First-principles data

[r²SCAN] monoclinic Ca4Ni2Ga3 (C2/m): absorption of a small sphere in water (400 to 700 nm) = 27 μm²/μm³, absorption of a small sphere in water (700 to 1350 nm) = 6.0 μm²/μm³
[r2SCAN with spin–orbit coupling] tetragonal Rb2NaTiOF5 (I4mm): valence spin splitting = 0.00 meV, conduction spin splitting = 0.00 meV